HSEsol predicts that a (110)-oriented surface of Mg4RhNi in P4/mmm (6.6-Å-thick slab) (remark: doubtful: it includes the strain energy of another functional's geometry) has a surface energy per unit area of 1.36 J m-2.
hybrid DFT (HSE06) gives Sc2RhGa8 in Cmmm a N(E) within ~0.4 eV of EF of 0.267 states/eV per atom.
DFT-PBEsol predicts that Ba2CaCdTi2Se8 in Pm (remark: doubtful: the cell and its end members may not have kept one structure) has a formation energy referenced to the P21/m phases of BaCdTiSe4 and BaCaTiSe4 of 19.48 meV/atom.
SCAN+rVV10 predicts that Cd at the Ge position (CdGe) in orthorhombic GeSe (1 of 16 replaced) (remark: doubtful: it includes the strain energy of another functional's geometry) has a substitution energy E_sub of -0.22 eV.
evGW0@r2SCAN gives LaBiO2Br2 in P4mm an absorption edge at α = 10 μm⁻¹ of 4.897 eV, a spectral reflectance at 589 nm of 15.32 %, a RI at 589 nm of 2.286, a k (589 nm) of 0.000, a RI at 193 nm of 3.081 and a k (193 nm) of 1.351.
DFT (r2SCAN) predicts that a (001)-oriented surface of padmaite (PdBiSe) (6.4-Å-thick slab) has a calculated direct band gap of 0.528 eV.
MACE-MPA-0 (machine-learned potential) predicts that Na at the Hf position (NaHf) in HfNb2C2 in C2/m (1 of 7 replaced) has a substitution energy E_sub of 3.92 eV.
hybrid DFT (HSE06) predicts that Zr4AuC2As in P-6m2 has a N(E) within ~0.4 eV of EF of 0.407 states/eV per atom.
vdW-DF2 predicts that a (110)-oriented surface of Nb5Pd4As4 in I4/m (14.8-Å-thick slab) has a N(E) within ~0.2 eV of EF of 0.493 states/eV per atom.
hybrid DFT (HSE06) predicts that a neutral Tl-on-Zn antisite in LiTlZnSe2 in C2/m (30-atom cell) (remark: doubtful: the k-mesh, or the interpolation on it, may be too coarse) has a total magnetic moment per cell of 0.250 Bohr magnetons and a highest spin moment of any atom of 0.042 Bohr magnetons.
hybrid DFT (HSE06) predicts that the neutral F self-interstitial (F_i) in LiSrCrF6 in P312 (27 atoms/cell) has a calculated HOMO-LUMO gap of 2.962 eV, a total magnetic moment per cell of 8 Bohr magnetons and a highest spin moment of any atom of 2.861 Bohr magnetons.
DFT (r2SCAN) gives a (101)-oriented surface of Mg5Au4Ge in P4/mmm (9.5-Å-thick slab) (remark: doubtful) a N(E) within ~0.2 eV of EF of 0.264 states/eV per atom.
MS1 gives a (110)-oriented surface of CaMoO4 in I4_1/amd (7.8-Å-thick slab) an electron affinity (EA) of 3.62 eV.
hybrid DFT (HSE06) predicts that a neutral Au-on-Mn antisite defect (AuMn) in NbMnAu2 in P4/mmm (32 atoms/cell) has a N(E) within ~0.4 eV of EF of 0.464 states/eV per atom, a spin polarisation of the electronic states near the Fermi level of 1.76 %, a total magnetic moment per cell of 4.621 Bohr magnetons and a highest spin moment of any atom of 4.455 Bohr magnetons.
hybrid DFT (HSE06) predicts that the (11-20) surface of Ga3Al2P3Sb2 in R3m (6.1 Å film) has an electron affinity (EA) of 4.71 eV.
As measured, ZnTiO3 (R-3) has a band gap of 3.06 eV. LAK gives ilmenite-type ZnTiO3 in R-3 a calculated largest energy gap near the Fermi level of 3.724 eV and a calculated HOMO-LUMO gap of 3.724 eV.
BEEF-vdW predicts that HfZrTiN3 in P-6m2 has a N(E) within ~0.4 eV of EF of 0.307 states/eV per atom.
DFT (r2SCAN) predicts that a (010) thin film of Mn2Rh3Ge (approximately 13 Å thick, indexed in the ordered unit cell, with Cr on the outermost Mn sites) has a N(E) within ~0.2 eV of EF of 0.620 states/eV per atom, a spin polarisation of the electronic states near the Fermi level of 54.24 % and a highest spin moment of any atom of 3.988 Bohr magnetons.
DFT (r2SCAN) gives P at the C position (PC) (site 1 of 4) in ordered Si3.5Ge1.5C2 in P1 (1 of 8 replaced) a N(E) within ~0.4 eV of EF of 0.170 states/eV per atom.
EV93 predicts that a neutral C interstitial defect (C_i) in ZrBi in P4/nmm (32 atoms/cell) has a N(E) within ~0.4 eV of EF of 0.608 states/eV per atom.
DFT-PBEsol gives a (101)-oriented surface of RhCu4Zn5 in P4/mmm (8.7-Å-thick slab) a N(E) within ~0.2 eV of EF of 0.378 states/eV per atom.
DFT (r2SCAN) predicts that the (001) surface of LaFeAl4 in Pmma (13.8 Å film) has a surface energy per unit area of 1.19 J m-2.
DFT (r2SCAN) gives the (0001) surface of MgCoO3 in R-3 (4.5 Å film) (remark: doubtful) a work function φ of 3.65 eV.
r2SCAN+rVV10 predicts that ordered Y3Ag2Al0.5Ga0.5 in I4/mmm has a formation energy from the elements of -0.42 eV atom⁻¹.
PET-OMat-S (machine-learned potential) gives a (110)-oriented surface of Ti5NbCo4 in P4/mmm (6.3-Å-thick slab) a surface energy per unit area of 1.76 J m-2.
hybrid DFT (HSE06) gives a (11-20)-oriented surface of Sc3HfPd4 in R-3m (6.9-Å-thick slab) (remark: doubtful: it includes the strain energy of another functional's geometry) a surface energy per unit area of 1.30 J m-2.
DFT (r2SCAN) gives ordered Ba0.5Sr0.5AuAs0.5P0.5 in C222_1 a formation energy from the elements of -0.96 eV atom⁻¹.
DFT-PBEsol gives InAl2N2As in Cm a N(E) within ~0.4 eV of EF of 0.067 states/eV per atom.
DFT (r2SCAN) gives V4CrIr5 in P4/mmm a lattice constant a of 2.717 Å, a c-axis length of 18.27 Å, a mass density of 14.99 g/cc, a nearest-neighbor distance averaged over all atoms of 2.640 Å and a smallest interatomic separation of 2.606 Å.
DFT-PBEsol gives a neutral Au-on-Zn antisite defect (AuZn) (11-fold site) in Au2Zn3Sn2 in P6_3/mmc (42 atoms/cell) a N(E) within ~0.4 eV of EF of 0.322 states/eV per atom.
hybrid DFT (HSE06) gives the neutral Sr vacancy (VSr) in SrAgIn2Sn in I4mm (25 atoms/cell) a N(E) within ~0.4 eV of EF of 0.266 states/eV per atom.
GAM predicts that a (010)-oriented surface of Ni3AgSn2Sb in Cm (8.2-Å-thick slab) has a N(E) within ~0.2 eV of EF of 0.656 states/eV per atom.